r²SCAN run on trigonal Bi1 Co2 F9 in P321, #150 finished: average volume per atom = 13.3 A^3/atom